dangling-bond center Ga2In≡As• with added Cl near the interface of Al2O3-capped In0.5Ga0.5As(110), 1.0 Å into the In0.5Ga0.5As from interface 2, lower (110) face of In0.5Ga0.5As against Al2O3; HISS (remark: one site in one model; the site was built around H, so may be tight; a lower structure may be missing; the passivant also bonds to other atoms; a nearby site is lower; a lower state of another sort isn't counted; not checked against measurements); passivation reaction energy (negative if exothermic) exchanging atoms with Cl2 molecules (Fermi level at mid-gap of In0.5Ga0.5As): 0.22 eV; passivation reaction energy (negative if exothermic) from HCl, releasing 1/2 H2 (Fermi level at mid-gap of In0.5Ga0.5As): 1.24 eV
V_O+Cl near the a-Al2O3/ZnO(11-20) interface, 0.5 angstroms inside the Al2O3 (amorphous) from interface 1; HISS (remark: one site in one model; a lower structure may be missing; not checked against measurements); passivation reaction energy (negative if exothermic) exchanging atoms with Cl2 molecules (Fermi level at mid-gap of ZnO): 0.55 eV; passivation reaction energy (negative if exothermic) from HCl, releasing 1/2 H2 (Fermi level at mid-gap of ZnO): 1.57 eV